Compound & Symmetry & Case & Theory & Remark & Result & expt. \\
\hline
cubic BiRhScLi & F$\bar{4}$3m, cubic & - & DFT (PBEsol) & - & magnetization M 0.00 μ_B/atom & - \\
tetragonal Au$_2$V$_5$Ge & I4/mcm, tetragonal & - & DFT (r2SCAN) & - & V/N 15.3 Å³ per atom & - \\
orthorhombic MoIr$_2$O$_7$ & Cmc2$_1$, orthorhombic & - & r2SCAN+rVV10 & the magnetic order is undecided & magnetization M 0.01 μ_B/atom & - \\
monoclinic Ti$_3$SiO$_8$ & P2$_1$/c, monoclinic & - & r2SCAN+U & - & magnetization M 0.00 μ_B/atom & - \\
chalcopyrite AgGaS2 & I-42d & - & r2SCANh & - & theoretical minimum vertical gap between the valence and conduction bands 2.26 eV; theoretical E$_g$ (with SOC) 2.25 eV; volumetric mass density 4.67 g/cc; E$_{hull}$ (compound itself excluded from the hull) -77 meV atom⁻¹ & band gap = 2.62 eV (298 K), band gap = 2.75 eV (298 K), density = 4.72 g/cm³ (chalcopyrite, X-ray) \\
tetragonal Ga$_4$Fe$_2$Zn$_3$Te$_{12}$ & I$\bar{4}$2m, tetragonal & - & hybrid DFT (HSE06) & - & theoretical minimum vertical gap between the valence and conduction bands 1.21 eV; theoretical E$_g$ (with SOC) 1.14 eV & - \\
tetragonal Mg$_3$CaTe$_4$ & P4/mmm, tetragonal & - & r2SCAN+rVV10 & - & magnetization M 0.00 μ_B/atom & - \\
CsPdF4 & C2/c & - & hybrid DFT (HSE06) & - & theoretical band gap 1.94 eV & - \\
trigonal In$_2$Sc$_2$N$_3$ & P$\bar{3}$m1, trigonal & - & DFT (r2SCAN) & - & volumetric mass density 6.15 g/cc; E$_{hull}$ (compound itself excluded from the hull) 73 meV atom⁻¹; energy of cohesion 5.09 eV/atom; D(E$_F$) 0.04 per eV per atom & - \\
orthorhombic TaZrN$_3$ (111) & Ibca, orthorhombic & - & DFT (r2SCAN) & - & E$_{vac}$ − E$_{VBM}$ 5.55 eV & - \\
tetragonal Fe$_2$CuO$_2$F$_4$ (111) & P4$_2$/mnm, tetragonal & - & r2SCAN+rVV10 & - & γ$_{surf}$ 1.02 J m⁻² & - \\
monoclinic FeRbSiO$_4$ & Cm, monoclinic & - & DFT (r2SCAN) & - & magnetization M 0.00 μ_B/atom & - \\
monoclinic V$_2$GaO$_4$ & C2/c, monoclinic & - & a test of r2SCAN+U's magnetic order (no splitting calculated) & not an altermagnet & mean AM spin splitting at the HSE06 level 0.000 eV & - \\
LiScO2 & Pnma & - & derived from the RPA on formation and cohesion (on r2SCAN's orbitals) & - & E$_{form}$(RPA) normalised by the number of O atoms -6.49 eV & - \\
tetragonal Co$_4$Fe$_9$ & I4/m, tetragonal & u: 6.2, double counting: fixed, bands: r2scan, kelvin: 600 & r2SCAN+DMFT at 600 K with U = 6.2 eV and a fixed double counting, paramagnetic & - & energy gap from paramagnetic DMFT 0.0 eV; largest PM-state long-lived site magnetic moment along one axis calculated with DMFT 2.27 Bohr magnetons; highest DMFT-calculated instantaneous local moment along the quantization axis 2.59 Bohr magnetons & - \\
BaSnRuO5 & R3m & - & DFT (r2SCAN) & - & enthalpy of formation -1.93 eV/atom & - \\
tetragonal MnBaSb$_2$ (001) & I4/mmm, tetragonal & - & DFT (r2SCAN) & - & γ$_{surf}$ 0.78 J m⁻² & - \\
orthorhombic TcHfLa$_2$O$_7$ & C222$_1$, orthorhombic & - & DFT (r2SCAN) & - & V/N 14.3 Å³ per atom & - \\
pyrochlore Ru$_2$Cd$_2$O$_7$ & - & - & DFT (r2SCAN) & - & magnetization M 0.00 μ_B/atom & - \\
monoclinic ZrAlScSe$_5$ & Pm, monoclinic & - & r2SCAN+rVV10 & - & volumetric mass density 4.48 g/cc; E$_{hull}$ (compound itself excluded from the hull) 18 meV atom⁻¹; energy of cohesion 4.93 eV/atom & - \\
monoclinic NbLaS$_4$ & P2$_1$/c, monoclinic & - & r2SCAN+rVV10 & - & enthalpy of formation -1.65 eV/atom & - \\
monoclinic PtNi$_3$O$_5$ & Pm, monoclinic & - & r2SCAN+U & - & volumetric mass density 8.53 g/cc & - \\
MoO2F2 & Pmn21 & no spin & r2SCAN+rVV10 & - & V/N 18.2 Å³ per atom & - \\
2H-MnBaO$_3$ (10$\bar{1}$0) & P6$_3$/mmc, hexagonal & - & DFT (r2SCAN) & - & E$_{vac}$ − E$_{VBM}$ 4.23 eV & - \\